Calculated properties

DFT-r2SCAN run on tetragonal Ru₄MgY₅ (P4/mmm) finished: interband ε2 (0.5 eV) = 63, interband ε2 (0.75 eV) = 24, interband ε2 (1 eV) = 15, interband ε2 (1.25 eV) = 16, interband ε2 (1.5 eV) = 15, interband ε2 (2 eV) = 12
DFT-r2SCAN run on PdAuZnGa (F-43m) finished: permittivity at 633 nm (ε1) = -6.9, permittivity at 633 nm (ε2) = 3.2
r2SCAN+rVV10 run on Ba5Zn3 (P4/mmm) finished: wavelength (dip in reflectance) = 600 nm, reflectance (dip in reflectance) = 51 %
DFT-r2SCAN run on CaTaRh2 (P4/mmm) finished: states at Fermi level with spin-orbit coupling = 0.69 per eV per atom, cohesive energy with spin-orbit coupling = 5.55 eV/atom
r2SCAN+rVV10 run on rhombohedral Bi₂HfBa (R3̄m) finished: electrons per atom (filled shells, Ba 5p) = 6.0, band centre from the Fermi level (filled shells, Ba 5p) = -14.00 eV, electrons per atom (filled shells, Hf 5d) = 2.7, electrons per atom (filled shells, Bi 6s) = 1.7, band centre from the Fermi level (filled shells, Bi 6s) = -10.73 eV, electrons per atom (filled shells, Bi 6p) = 4.2
DFT-r2SCAN run on monoclinic AlZn₃La₃ (C2/m) finished: states at the Fermi level = 0.65 per eV per atom
DFT-r2SCAN run on tetragonal AlRh₄Fe₂Mg (P4/mmm) finished: log moment slope with log volume = 0.26, hydrostatic bulk modulus = 195 GPa
r2SCAN+U run on monoclinic V₃FeO₈ (C2) finished: other spins edge below the valence band top = 2.63 eV, other spins edge above the conduction band bottom = 0.89 eV
r2SCAN+U+rVV10 run on monoclinic MoAg₃Br₆Cl₂ (C2/m) finished: states at the Fermi level = 0.68 per eV per atom
DFT-r2SCAN run on orthorhombic Pt₅Pd₂Rh (Fmmm) finished: states at Fermi level with spin-orbit coupling = 1.29 per eV per atom
DFT-r2SCAN run on CrRuIrAl (F-43m) finished: formation energy = -0.59 eV per atom
r2SCAN with spin–orbit coupling run on Ba3As2S8 (P-3m1) finished: valence spin splitting = 0.00 meV, valence spin splitting coefficient α = 0.00 eV Å, conduction spin splitting = 0.00 meV, conduction spin splitting coefficient α = 0.00 eV Å
r2SCAN+rVV10 run on triclinic C₁₅H₁₄O₅S (P1̄) finished: mean Bader charge (C) = 0.14 e, mean Bader charge (H) = 0.07 e, mean Bader charge (O) = -1.26 e, mean Bader charge (S) = 3.17 e
r2SCAN+rVV10 run on SrSn5Te7 (Cmcm) finished: field gradient Vzz (Sr) = 4.78 ×10²¹ V/m², field gradient's asymmetry (Sr) = 0.27, quadrupole coupling size (Sr) = 35.2 MHz, highest NQR line (Sr) = 5.84 MHz
DFT-r2SCAN run on hexagonal InZnY (P6₃mc) finished: formation energy = -0.59 eV per atom
r2SCAN+U run on triclinic U₂La₃O₁₀ (P1) finished: formation energy = -3.71 eV per atom